Simulation summary

Formula, Space group, System, experiment, Method, Remark, Result
magnesium mercury sulfide MgHg6S7, R3m, -, -, PET-OMAD-S (machine-learned potential), -, wavenumber of the lowest-lying optical phonon at the Brillouin zone centre (negative if imaginary) 15.28 cm⁻¹
titanium iridium nitride Ti3IrN, Pm-3m, -, -, PET-OMat-S (machine-learned potential), -, wavenumber of the lowest-lying optical phonon at the Brillouin zone centre (negative if imaginary) 70.13 cm⁻¹
intermetallic YPd2Tl3, P6/mmm, -, -, DFT-HSE06, -, wavenumber of the lowest-lying optical phonon at the Brillouin zone centre (negative if imaginary) -60.05 cm⁻¹
intermetallic PdNi2Co2In, P3m1, -, -, SevenNet-l3i5 (machine-learned potential), -, wavenumber of the lowest-lying optical phonon at the Brillouin zone centre (negative if imaginary) 58.97 cm⁻¹
Rb2SiAsP, Ima2, -, -, PET-OMAD-S (machine-learned potential), -, wavenumber of the lowest-lying optical phonon at the Brillouin zone centre (negative if imaginary) 52.30 cm⁻¹
potassium uranium oxide K2UO4, Cmmm, -, -, DFT-PBEsol, -, wavenumber of the lowest-lying optical phonon at the Brillouin zone centre (negative if imaginary) 66.21 cm⁻¹; average high-frequency dielectric constant 2.963; orientationally averaged refractive index in the long-wavelength limit 1.721
radium platinum chloride RaPtCl6, R-3m, -, -, DFT-PBEsol, -, wavenumber of the lowest-lying optical phonon at the Brillouin zone centre (negative if imaginary) -42.81 cm⁻¹; average high-frequency dielectric constant 4.687; orientationally averaged refractive index in the long-wavelength limit 2.165
ordered RuCu2Al2.5In1.5, C2, -, -, PET-OMat-S (machine-learned potential), -, wavenumber of the lowest-lying optical phonon at the Brillouin zone centre (negative if imaginary) 28.20 cm⁻¹
intermetallic CaCo2Ga2, I4/mmm, -, -, PET-OMat-S (machine-learned potential), -, wavenumber of the lowest-lying optical phonon at the Brillouin zone centre (negative if imaginary) 87.35 cm⁻¹
ordered KTa0.5Nb0.5O3, Cm, "ε = +2% along [001], all other strain components zero", "KTa0.5Nb0.5O3 (alloy): refractive index = 2.275 (film, at 488 nm)", DFT-PBEsol, -, wavenumber of the lowest-lying optical phonon at the Brillouin zone centre (negative if imaginary) 74.36 cm⁻¹; average high-frequency dielectric constant 5.321; orientationally averaged refractive index in the long-wavelength limit 2.307
Al5GaAs4Sb2, P3m1, -, -, MACE-MPA-0 (machine-learned potential), -, wavenumber of the lowest-lying optical phonon at the Brillouin zone centre (negative if imaginary) 36.43 cm⁻¹
ordered Cd0.25Hg0.5Zn0.25S, P3m1, -, -, SevenNet-l3i5 (machine-learned potential), -, wavenumber of the lowest-lying optical phonon at the Brillouin zone centre (negative if imaginary) 22.46 cm⁻¹
Pb6SiSe8, F-43m, -, -, MACE-MPA-0 (machine-learned potential), -, wavenumber of the lowest-lying optical phonon at the Brillouin zone centre (negative if imaginary) -26.16 cm⁻¹
Mn6Te5S, R32, -, -, SevenNet-0 (machine-learned potential), not the ground state, wavenumber of the lowest-lying optical phonon at the Brillouin zone centre (negative if imaginary) 46.34 cm⁻¹
Ba2Na2Te2Se, C2/m, -, -, PET-OMat-S (machine-learned potential), -, wavenumber of the lowest-lying optical phonon at the Brillouin zone centre (negative if imaginary) 43.13 cm⁻¹
indium aluminum antimonide In6AlSb7, R3, -, -, DFT-r2SCAN, -, wavenumber of the lowest-lying optical phonon at the Brillouin zone centre (negative if imaginary) 47.34 cm⁻¹
AgCuS, Cmcm, -1% biaxial strain in the (001) plane, -, DFT-PBEsol, -, wavenumber of the lowest-lying optical phonon at the Brillouin zone centre (negative if imaginary) 33.95 cm⁻¹
MgGa3, Pm-3m, -, -, DFT-PBEsol, -, wavenumber of the lowest-lying optical phonon at the Brillouin zone centre (negative if imaginary) 94.53 cm⁻¹
silver thallium gallium telluride Ag3TlGa2Te6, I-4, -, -, PET-OMAD-S (machine-learned potential), -, wavenumber of the lowest-lying optical phonon at the Brillouin zone centre (negative if imaginary) 26.18 cm⁻¹
intermetallic AlMo8, I4/mmm, -, -, PET-OMat-S (machine-learned potential), -, wavenumber of the lowest-lying optical phonon at the Brillouin zone centre (negative if imaginary) 138.2 cm⁻¹
niobium cobalt boride NbCo3B2, P6/mmm, -, -, DFT-PBEsol, -, wavenumber of the lowest-lying optical phonon at the Brillouin zone centre (negative if imaginary) 114.4 cm⁻¹
ZnSn5Se3Te3, P3m1, -, -, PET-MAD-S 1.6 (machine-learned potential), -, wavenumber of the lowest-lying optical phonon at the Brillouin zone centre (negative if imaginary) 20.07 cm⁻¹
manganese platinum bismuth oxide MnPtBi2O8, Cmmm, -, -, PET-OMat-S (machine-learned potential), -, wavenumber of the lowest-lying optical phonon at the Brillouin zone centre (negative if imaginary) -54.05 cm⁻¹
Sn6SiC, P3m1, -, -, PET-MAD-S 1.6 (machine-learned potential), -, wavenumber of the lowest-lying optical phonon at the Brillouin zone centre (negative if imaginary) 25.94 cm⁻¹